Computed values

crystal; space group; method; net moment [μB per atom]
K2Na2Li2Te5; Imm2; DFT-r2SCAN; 0.0
NbSe; P-6m2; DFT-PBEsol; 0.0
RbY(SeO3)2; Pnma; DFT-r2SCAN; 0.0
Sr4As2O; I4/mmm; r2SCAN+rVV10; 0.0
CuSe2Cl; P2_1/c; r2SCAN+D4; 0.0
chalcopyrite MgSiN2; -; DFT-r2SCAN; 0.0
scheelite-type CaMoO4; -; r2SCAN+rVV10; 0.0
chalcopyrite AgFeSe2; -; r2SCAN+rVV10; 0.0
CsCuS2; Cmcm; DFT-r2SCAN; 0.0
Y3C5; Cmmm; DFT-r2SCAN; 0.0
LiCdGaF6; P312; DFT-r2SCAN; 0.0
NaNbO3; Fd-3m; DFT-r2SCAN; 0.0
LuAlTeO6; P312; r2SCAN+rVV10; 0.0
RbZn2AsTe; P4/mmm; DFT-HSE06; 0.0
SbCl5; P63/mmc; r2SCAN+D4; 0.0
SrNiSi3; I4mm; DFT-r2SCAN; 0.0
Pd3Bi2S2; C2/m; DFT-r2SCAN; 0.0
Cs3Sn2Br9; P-3m1; r2SCAN+rVV10; 0.0
Bi6UO12; R-3; DFT-r2SCAN; 0.0
LaAl; Cmcm; DFT-PBE; 0.0
Ge2TeI2; P-3m1; r2SCAN+rVV10; 0.0
Li3IrPd2; P-6m2; DFT-r2SCAN; 0.0
D019 La3Al; -; DFT-r2SCAN; 0.0
PtCuBe2; I4/mmm; DFT-r2SCAN; 0.0